Zr4IrGa in I422 by r²SCAN => ρλ along the worst axis 44.6 ×10⁻¹⁶ Ω m²